Calculated properties

Sc3S2 (space group R-3m, #166) (uniaxial strain ε = -1.2% along [0001]) was studied in HSE06, where its calculated bandgap energy equals 0.0 eV.
Measurements on unstrained MgO (Fm-3m) find a band gap of 7.6 eV. MgO (uniaxially strained by +2% along [001], zero transverse strain) was studied in WC, where its calculated bandgap energy equals 4.4 eV.
BaPO3 (space group C2/m) was studied in HSE06, where its calculated bandgap energy equals 2.3 eV.
Experiment gives unstrained HfO2 (phase not stated) a band gap of 5.68 eV. Within HSE06, HfO2 (space group Pa-3, #205) (lattice parameters set to PtO2 values) is found to have a calculated bandgap energy of 5.8 eV.
Within HSE06+D3(BJ), In2SeS (space group R3m) is found to have a calculated bandgap energy of 1.4 eV.
Within TM, LaTiNO2 (space group I212121) is found to have a calculated bandgap energy of 1.4 eV.
Within HSE06, YV2Ga2 (space group I4/mmm, #139) (at p = 15 GPa) is found to have a calculated bandgap energy of 0.0 eV.
When Ta2Al (P42/mnm) is measured, the band gap is 0 eV (metallic, no gap). Within HSEsol+SOC, Ta2Al (space group P63/mmc) is found to have a calculated bandgap energy of 0.0 eV.
Within HSE06, ScAuAg (space group P4/mmm, #123) is found to have a calculated bandgap energy of 0.0 eV.
LiFeZr2O6 (space group R3, #146) was studied in vdW-DF-cx+U, where its calculated bandgap energy equals 2.5 eV.
L11 PtPd (space group R-3m, #166) was studied in HSE06, where its calculated bandgap energy equals 0.0 eV.
ordered PtGe0.5Si0.5 (space group Cm, #8) (lattice parameters set to Sn2GeSi values) was studied in PBEsol, where its calculated bandgap energy equals 0.0 eV.
ZnZr2Ti (space group P4/mmm, #123) was studied in WC, where its calculated bandgap energy equals 0.0 eV.
Within r²SCAN+rVV10, Sn2TiTe6 (space group R-3, #148) is found to have a calculated bandgap energy of 0.0 eV.
Within r²SCAN0, MgCd2Be2Te5 (space group I-4m2) (+3.38% shear strain between [001] and [110]) is found to have a calculated bandgap energy of 3.4 eV.
Au2P2Se3O (space group Cm, #8) was studied in r²SCAN+D3(BJ), where its calculated bandgap energy equals 0.0 eV.
Zr2S (space group P6_3/mmc, #194) (uniaxial strain ε = -0.75% along [0001]) was studied in HSEsol, where its calculated bandgap energy equals 0.0 eV.
Within PBEsol, ε-Ti2N (space group P42/mnm) (-3% biaxial strain in the (110) plane) is found to have a calculated bandgap energy of 0.0 eV.
gamma-Ge2SiN4 (+1% (111) biaxial strain) was studied in HSE06, where its calculated bandgap energy equals 2.9 eV.
Within PBEsol+DMFT, VW3 (space group Fm-3m, #225) is found to have a calculated bandgap energy of 0.0 eV.
Within HSE06, CdCN2 (space group R-3m, #166) is found to have a calculated bandgap energy of 3.6 eV.
Within rSCAN, LuYPd4Al2 (space group P-6m2, #187) is found to have a calculated bandgap energy of 0.0 eV.
Within HSE06, Na2LiAgAu2C6 (space group C2, #5) is found to have a calculated bandgap energy of 3.0 eV.
ordered In0.5Al0.5P0.5As0.5 (space group R3m, #160) (at p = 1 GPa) was studied in HSE06, where its calculated bandgap energy equals 2.1 eV.